RuCoCu2Al6 (space group P3m1, trigonal) | SG4 | theoretical band gap 0.00 eV
Ag5Ga3 (space group C2/m) | hybrid DFT (HSE06) | energy of formation 0.00 eV/atom